Calculated properties

Within HSE06-D3(BJ)//r2SCAN+rVV10, the reaction O-H* + ZrCp(NMe2)3 → O-Zr(C5H5)(NMe2)2* + HNMe2 (first ligand exchange) on a-InGaZnO4 (6.9 OH/nm²) (calculated in a cell of 1.16 square nanometers) (remark: not checked against measurements; one patch of a glass that a learned potential made) is found to have a binding energy of the reactant to the surface (negative if bound) of -2.55 eV, an energy of reaction ΔEr (reactants and products both separated) of -1.66 eV, an overall reaction energy at the most favourable site found (isolated reactants → isolated products) of -2.59 eV, a reaction energy ΔEr before product desorption, referenced to the separated reactants of -2.03 eV and an energy required to desorb the gaseous product of 0.37 eV.
Within r2SCAN+rVV10, a short-circuited MIM structure (insulator: wurtzite AlN(0001), electrodes: HfN(110)) (8-cation-layer monodomain film, abrupt interfaces, NaCl-type HfN strained to match) (remark: not checked against measurements) is found to have a polarisation along the film normal at mid-thickness as a proportion of its bulk value of 97 %.
the transition state of the gas-phase reaction Ru(C2H5)Cp(CO)2 + Si(NH2)(OSiH3)3 → Ru(NHSi(OSiH3)3)Cp(CO)2 + C2H6 (singlet path, step 1 of 3; second reactant: a molecular model of an amino group on oxide; surface modeled: silicon oxynitride) was studied in ωB97X-D3(BJ), where its scissile Ru–C bond distance equals 2.38 Å, its MBO of the Ru–C bond that breaks in the reaction equals 0.50, its scissile H–N bond distance equals 1.65 Å, its MBO of the H–N bond that breaks in the reaction equals 0.15, its d(Ru–N) for the bond formed by the reaction equals 3.19 Å and its MBO of the Ru–N bond that forms in the reaction equals 0.03.
the homogeneous gas-phase protolytic reaction between Hf(CH3O)2(OH)2 and H2O producing Hf(CH3O)(OH)3 and CH3OH was studied in PBE0-D3(BJ)//ωB97X-D3(BJ) (remark: the same calculation in ωB97M-V missed its lab check on transition metals' reaction enthalpies), where its heat of reaction ΔH at 298 K equals 9.7 kJ/mol.
Within rev-vdW-DF2, the band of the O-H stretch of weakly hydrogen-bonded OH bonded to Si (one mode per cell) at the reacting site after the step O-H* + HfCl4 → O-HfCl3* + HCl on OH-functionalized Si(111) surface with one group bonded to each top-layer Si (cell covering 1.2 square nanometres) (remark: an idealized termination; the product may have lower forms) is found to have an average interatomic distance in the bonds that stretch of 0.983 Å.
the gas-phase reaction between GeH4 and NH2 yielding GeH3 and NH3 by abstraction was studied in transition-state theory with Eckart tunneling on CCSD(T)//ωB97X-D3(BJ) (remark: this method's rates of abstraction were about tenfold off measurements; its basis overbinds saddles with such heavy atoms, so the barrier is probably too low), where its log10 of the high-pressure-limit rate constant (cm³ molecule⁻¹ s⁻¹) at 100 °C equals -13.7, its log10 of the high-pressure-limit rate constant (cm³ molecule⁻¹ s⁻¹) at 200 °C equals -13.1, its log10 of the high-pressure-limit rate constant (cm³ molecule⁻¹ s⁻¹) at 300 °C equals -12.7 and its log10 of the high-pressure-limit rate constant (cm³ molecule⁻¹ s⁻¹) at 400 °C equals -12.4.
Be on Ga's site in α-Ga2O3 in R-3c (with the pure elements as reservoirs) was studied in rev-vdW-DF2 with HSE06 band edges (remark: not checked against measurements), where its defect formation energy with EF halfway between the VBM and CBM equals 0.16 eV and its preferred defect charge q with the electron chemical potential at mid-gap equals -1 e.
Within harmonic transition-state theory on optB88-vdW//rev-vdW-DF2, Si3H8* dissociation to SiH3SiH2SiH2* + H* on the (111) face of Si-terminated NiSi2 carrying 5.2 CH2CHCH2 per nm² (1.15 nm² of surface per periodic cell) (remark: the same calculation in rev-vdW-DF2 missed its lab check on clean surfaces' barriers; the surface itself rearranges; the layer has a lower arrangement that the search missed; the search may have missed a lower arrangement of the layer; the barrier may be too low, as DFT didn't follow the whole path) is found to have a log10 of the forward rate coefficient in s⁻¹ at 200 °C of -9.8, a log10 of the forward rate coefficient in s⁻¹ at 300 °C of -6.0, a log10 of the forward rate coefficient in s⁻¹ at 400 °C of -3.3 and a lg(k_rev/s⁻¹) at 300 °C, site-normalised, unit coverages of -4.9.
Within rev-vdW-DF2, Mo(PF3)6 on Mo(110) with 6.8 preadsorbed NH per nm² (1.75 nm² of surface per periodic cell) (remark: this method missed its lab check on clean surfaces) is found to have an adsorption energy E_ads (negative = bound) of -0.51 eV and a change in adsorbate binding energy from the clean surface (positive = weakened, negative = strengthened) of -0.07 eV.
the reaction Ru(CH2CHCH2)2(cod)* → Ru(CH2CHCH2)(CH2CHCH)(cod)* + H* on Ru(0001) precovered with 7.5 CO per nm² (1.59 nm² cell, cod: 1,5-cyclooctadiene) was studied in rev-vdW-DF2 (remark: this method missed its lab check on clean surfaces' barriers; any barrier to entering the layer is left out), where its transition-state energy relative to the gas-phase reactant equals -1.11 eV.
interstitial-type H defect near the boundary of non-crystalline Al2O3 on non-crystalline SiO2 (z = 3.0 Å into a-Al2O3 (z = 0 at interface 1), nearest bonded atoms 1 O at q = +1 and 2 Al at q = -1, εF = ε_VBM of a-Al2O3, μ set by molecular H2) was studied in HISS (remark: one site in one model; not checked against measurements), where its formation energy of the -1 charge state equals 5.19 eV.
a 3-atom Fe cluster on β-Si3N4(10-10) with 4.5 NH2 and 4.5 NH per nm² (minimum-energy configuration found, non-reacted with the surface) was studied in rev-vdW-DF2 (remark: the same calculation in r2SCAN+rVV10 missed its lab check; may include a change of the surface itself; an atom lies within the surface; rests on an intact structure that is metastable against reacting with the surface; the flat form isn't level), where its energy gain per atom on clustering of isolated adatoms (positive if clustering is favorable) equals 1.38 eV, its E_(N−1) + E1 − EN (adsorbed clusters and isolated adatom) equals 2.20 eV, its formation energy per atom relative to the bulk metal equals 2.55 eV and its per-atom atomisation energy of the adsorbed cluster into gas-phase atoms, leaving the clean slab equals 2.48 eV.
Within DFT (PBEsol), diffusion of oxygen-site fluorine via oxygen vacancies in periclase (MgO) (path: the lowest for long-range travel, charge +3) (remark: the pair may not be bound; not checked against measurements) is found to have a lowest principal component of the activation elastic dipole tensor, transition state minus the orientation average of the ground state (positive if the crystal expands) of -1.5 eV, an intermediate principal component of the activation elastic dipole, saddle point minus orientation-averaged ground state (positive if it expands the crystal) of 5.8 eV and a maximum eigenvalue of the elastic dipole difference P_saddle − ⟨Pgs⟩, with ⟨ ⟩ the average over orientations (positive = expansive) of 13.3 eV.
An In atom (bonded to 6 O; 2.82 Å from the defect) at interstitial H (charge -1; as a hydroxyl; nearest metals Zn at 2.3 Å, In at 2.5 Å, Zn at 2.6 Å, In at 2.8 Å and In at 2.8 Å) in non-crystalline In–Ga–Zn oxide with [In]:[Ga]:[Zn] = 2:1:3 was studied in r2SCAN meta-GGA (remark: not checked against measurements; a learned potential made the glass; it may ionize in a larger cell; metals trap two of the electrons, and in HSE06 such forms are almost never as stable as charge +1; without the cell's charged background, about 0.2 eV higher per unit of positive charge; with the core hole its sign may differ), where its initial-state chemical shift of the In 1s binding energy from its mean in the defect-free film equals -0.65 eV and its ΔEB(In 1s, initial state) with respect to the same site in the defect-free cell equals 0.10 eV.
Within RPBE, zirconium at the coincidence-lattice interface of iridium (111) with the titanium-terminated (111) face of TiN (area per solute 1.02 nm², supercell with 16:13 surface cells, rotation angle 13.9°, in-plane strains in TiN of 0.8% and 0.8%) (remark: not checked against measurements; an idealized interface, with no sites tried inside the TiN) is found to have an E_seg at the most favorable segregation site, relative to a substitutional site in bulk Ir (negative if bound) of 0.00 eV.
Au on Ta's site in amorphous Ta40W35Si25 (mean over sites) was studied in PBEsol on r2SCAN geometries (remark: not checked against measurements; a learned potential made the glass; only 1 site gave a value; sites were chosen for an easy hop of the host's atom), where its binding energy of the solute–V_Ta pair at neighbouring sites (positive = bound) equals 0.17 eV, its Em into a neighbouring V_Ta equals 0.48 eV and its vacancy-hop activation energy relative to Ta self-diffusion (migration barrier difference minus binding energy) equals -0.10 eV.